[r²SCAN] MgZrZn3 in Cmcm: absorptive part of the interband relative permittivity at 3 eV = 15, absorptive part of the interband relative permittivity at 5 eV = 7.0
[r²SCAN] LaMgRh in Pnma: absorptive part of the interband relative permittivity at 0.5 eV = 76, absorptive part of the interband relative permittivity at 0.75 eV = 53, absorptive part of the interband relative permittivity at 1 eV = 42, absorptive part of the interband relative permittivity at 1.25 eV = 29, absorptive part of the interband relative permittivity at 1.5 eV = 23, absorptive part of the interband relative permittivity at 2 eV = 20
[HSE] Cs2CaP2O6 in R-3m: calculated E_g = 6.6 eV
[r²SCAN+U+rVV10 shifted to the HSE06 gap] CdVBr4 in C2/m: refractive index at 589 nm normal to the bc plane = 2.00, refractive index for 589 nm light polarised parallel to the b-axis = 2.07, refractive index at 589 nm for light polarized along c = 2.09
[r²SCAN+rVV10] Nb3VSe8 in R-3m: DOS(E_F) = 0.31 per eV per atom
[r²SCAN] TiTaV4 in F-43m: unscreened free-carrier plasma energy ħω_p = 3.48 eV, lowest volume plasmon energy E_p = 10.53 eV, solar absorptance at zero transmittance = 37 %, T_vis of a 10 nm film = 10 %, ⟨ε_2^inter⟩ (800–2500 nm) = 42
[r²SCAN+rVV10 shifted to the HSE06 gap] C7H8MnO7 in P3221: index of refraction at 589 nm for light polarized perpendicular to the c-axis = 1.68, refractive index at 589 nm for light polarized along c = 1.73
[r²SCAN] Ta3Al3C in Fd-3m: lightness (L*) = 76, colour parameter a* = 1, b* = 2, chroma in the CIE L*a*b* colour space = 3
[r²SCAN+rVV10 shifted to the HSE06 gap] Tl2ReBr2Cl4 in I4/mmm: index of refraction at 589 nm for light polarized perpendicular to the c-axis = 2.24, refractive index at 589 nm for light polarized along c = 2.29
[r²SCAN] La5Zn2In5 in C2/m: DOS(E_F) = 0.45 per eV per atom
[r²SCAN+rVV10] Li2ZrGeTe4 in P2/m: nearest-neighbour Zr–Te distance = 2.89 Å, nearest-neighbour Ge–Te distance = 2.92 Å, nearest-neighbour Li–Te distance = 2.98 Å
[r²SCAN] Sr5PbO6 in C2/m: ΔH_f = -2.7 eV atom⁻¹
[r²SCAN] La2Ni5Cu5 in Pmmm: ΔH_f = -0.2 eV atom⁻¹
[r²SCAN] TaNiSi in Pnma (remark: metallic, and in good metals electrons carry most of the heat): bulk modulus divided by modulus of rigidity = 2.19, longitudinal speed of sound = 5.85 km s⁻¹, shear sound velocity = 3.11 km s⁻¹, average sound velocity = 3.48 km s⁻¹, θ_D = 438 K, lower limit of lattice thermal conductivity = 1.2 W/m·K
[r²SCAN] YOF in Pbca: shear modulus = 70.7 GPa, Young's modulus of elasticity = 182 GPa, Poisson's ratio = 0.29, D_calc = 5.22 g cm⁻³, bulk modulus −V(∂P/∂V) = 144 GPa, universal anisotropy index A^U = 0.66 [lab value: YOF (phase not stated): density 5.18 g/cm³]
[r²SCAN shifted to the HSE06 gap] RbCeO(AsO4) in C2/c: RI at 589 nm (almost normal to the bc plane) = 1.76, refractive index for 589 nm light polarised parallel to the b-axis = 1.81, 589 nm refractive index for polarization 3° off the c-axis = 1.95